Calculations on a silicon vacancy adjacent to hydrogen in an interstitial position in 4H-SiC (4H polytype, charge 0, spin 3/2, on the hexagonal site of Si, about C3v symmetry, nucleus: C with 4 Si at 1.88 to 1.89 Å, 2.91 Å from the atom with the most spin, mean of 6 alike) with r2SCAN on HSE06 geometries (remark: a state with opposed spins is lower; not HSE06's ground state; in a test radical the isotropic part was over 25% off the all-electron value) yield a carbon-13 contact hyperfine coupling of 7.22 MHz and an anisotropic ¹³C HFC A_aniso (A∥ = A_iso + 2A_aniso) of 1.78 MHz.
Calculations on substitutional boron adjacent to a monovacancy in C (Fd-3m, no. 227) (charge 0, spin 1/2, about Cs symmetry, nucleus: C with 4 C at 1.50 to 1.56 Å, 1.5 Å from the atom with the most spin, mean of 2 alike) with HSE06 (remark: may be spin-contaminated) yield a carbon-13 contact hyperfine coupling of -15.9 MHz, an anisotropic ¹³C HFC A_aniso (A∥ = A_iso + 2A_aniso) of 1.16 MHz, a N↑ − N↓ in the atom's Voronoi cell of -0.003 electrons, a PAW-sphere s spin population of the atom of -0.003 electrons and a site-projected net spin of p character (PAW sphere) of -0.011 electrons.